Calculated properties

Q: What does r²SCAN+rVV10 give for the band of the rock of CH3 bonded to Si (mixed with the wag of SiH2 bonded to C and Ge; Si-C stretch of CH3 bonded to Si; the lower in wavenumber of 2 such; one mode per cell) at the reacting site after the step SiH3CH3(g) → SiH2CH3* + H* (at the two atoms of one dimer (bare Ge and bare Ge)) on otherwise H-passivated Si(001)-(2×1) surface (2.4 nm² surface cell) (remark: the product may have lower forms)?
A: The proportion of the band due to the named motion is 41 %.

Q: What does r²SCAN+rVV10 give for the band of the scissor of CH2 bonded to two C (mixed with the antisymmetric deformation of CH3 bonded to O; antisymmetric deformation of CH3 bonded to C; 2 modes per cell) at the reacting site after the step O-H* + Si(nPr)(OMe)3 → O-Si(nPr)(OMe)2* + MeOH on α-cristobalite SiO2(101) with 4.9 single silanols per nm² (1.6 nm² cell) (remark: the product may have lower forms)?
A: The proportion of the band due to the named motion is 37 %.